First-principles data

α-cristobalite SiO2(101) with 4.9 single silanols per nm², Sc atom (in C10H10O3Sc; bonded to 6 C, and to 2 O of the surface) of the adsorbed product of the step O-Sc(C5H5)2* + O3 → O-Sc(C5H5)(C5H5O3)* (earlier: ScCp3 binds at O-H and loses Cp as CpH), coverage 0.61 per nm² | r2SCAN+rVV10 (remark: the product may have lower forms) | min. Sc-C bond distance 2.31 Å | longest Sc–C bond length 2.49 Å | minimum Sc–O bond distance to the substrate 1.95 Å | longest adsorbate–surface Sc–O bond 2.23 Å | height h above the top non-H atom of the adsorbate-free slab 1.1 Å